ordered Mg₀.₈Zn₀.₂ [I4/m] by DFT-r2SCAN => Drude plasma frequency 7.32 eV, r.m.s. Fermi speed 10.8 ×10⁵ m/s, ρλ 10.6 ×10⁻¹⁶ Ω m², minimum unscreened plasma frequency 6.95 eV, maximum plasma frequency 7.50 eV, ρ0λ along the best axis 10.2 ×10⁻¹⁶ Ω m²